First-principles data

Compound  Symmetry  System  Method  Remark  Result
Au2Al2Se3Te  C2  at 6 GPa  DD-r²SCANH  -  theoretical direct band gap 2.342 eV
tetragonal HfZr2SnO8  No. 111  -  rev-vdW-DF2  doubtful: it includes the strain energy of another functional's geometry  E_form -3.22 eV/atom